[HSE06] rutile SnO2 (space group P42/mnm), W on Sn's site (remark: a further charge may be stable): highest stable charge = 2 e, lowest stable charge = 0.00 e
[dielectric-dependent range-separated hybrid r²SCAN] P-for-Se substitution in a freestanding monolayer of InSe: highest stable charge = 1 e, lowest stable charge = -1 e
[DD-RSH-CAM] zinc(II) selenide (ZnSe), point defect Ti(Zn) (remark: a charge may not be stable; this method missed its lab check): highest stable charge = 2 e
[DD-RSH-CAM] MgO (space group Fm-3m), Gd on Mg's site (remark: a further charge may be stable; this method missed its lab check): highest stable charge = 1 e, lowest stable charge = 0.00 e
[HSE06] gallium antimonide (GaSb), point defect Ti(Ga) (remark: this method missed its lab check): highest stable charge = 0.00 e, lowest stable charge = -1 e
[r²SCAN with HSE06 band edges] ferroelectric LiNbO3 (space group R3c), S on O's site (remark: a further charge may be stable): highest stable charge = 6 e, lowest stable charge = 0.00 e
[DD-RSH-CAM] LiNbO3-type lithium tantalate, point defect W(i) (remark: a lower state may be missing; a further charge may be stable; the guest may have taken a host atom's site; this method missed its lab check): highest stable charge = 6 e
[HSE06] zinc-blende GeSi, point defect P(i) (remark: a lower state may be missing; this method missed its lab check): highest stable charge = 1 e, lowest stable charge = -1 e
[r²SCAN with HSE06 band edges] 4H-silicon carbide (space group P63mc), point defect Mg(Si), at the 2a Wyckoff position with 4 C nearest neighbours, average distance 1.88 Å (remark: a lower state may be missing; a further charge may be stable): highest stable charge = 0.00 e, lowest stable charge = -2 e
[HSE06] gallium(III) phosphide (GaP), point defect C(Ga) (remark: this method missed its lab check): highest stable charge = 1 e, lowest stable charge = -1 e
[r²SCAN+rVV10 with HSE06 band edges] indium(III) antimonide (InSb), point defect Te(Sb) (remark: this method missed its lab check): highest stable charge = 1 e, lowest stable charge = 0.00 e
[HSE06] cubic calcium fluoride, point defect In(Ca) (remark: a further charge may be stable; this method missed its lab check): highest stable charge = 1 e
[r²SCAN with HSE06 band edges] α-quartz germanium oxide, point defect Zn(Ge) (remark: a further charge may be stable): highest stable charge = 0.00 e, lowest stable charge = -2 e
[r²SCAN with HSE06 band edges] zircon (ZrSiO4), point defect As(Si) (remark: this method missed its lab check): highest stable charge = 1 e, lowest stable charge = -1 e
[DD-RSH-CAM] orthorhombic germanium monoselenide, point defect Zr(Ge) (remark: a further charge may be stable): highest stable charge = 2 e, lowest stable charge = 0.00 e
[r²SCAN+rVV10 with HSE06 band edges] zinc-blende InAs (space group F-43m), interstitial Ag (remark: a lower state may be missing; this method missed its lab check): highest stable charge = 1 e, lowest stable charge = 0.00 e
[DD-RSH-CAM] molybdenite (molybdenum(IV) sulfide) (space group P63/mmc), point defect Be(Mo) (remark: a further charge may be stable): highest stable charge = 0.00 e
[r²SCAN+rVV10 with HSE06 band edges] romarchite (stannous oxide), point defect B(Sn) (remark: this method missed its lab check): highest stable charge = 1 e, lowest stable charge = 0.00 e
[HSE06] cubic boron nitride, point defect Ru(B): highest stable charge = 1 e, lowest stable charge = -2 e
[DD-RSH-CAM] ferroelectric orthorhombic zirconium oxide, point defect Pd(Zr) (remark: the carriers may be the host's own; a charge may not be stable): highest stable charge = 2 e
[HSE06] GaAl7N8 (space group Cm), point defect La(Ga), chemically ordered alloy: highest stable charge = 1 e, lowest stable charge = 0.00 e
[DD-RSH-CAM] YAG (yttrium aluminum garnet) (space group Ia-3d), point defect Cl(O) (remark: a lower state may be missing; a further charge may be stable; this method missed its lab check): highest stable charge = 1 e
[DD-RSH-CAM] cubic SrTiO3 (space group Pm-3m), C on Sr's site (remark: a further charge may be stable): highest stable charge = 2 e, lowest stable charge = 0.00 e
[r²SCAN with HSE06 band edges] B-tantalum(V) oxide, point defect Si(O), site 4e (2 × Ta, mean bond length 1.91 Å) (remark: a lower state may be missing; a further charge may be stable): highest stable charge = 6 e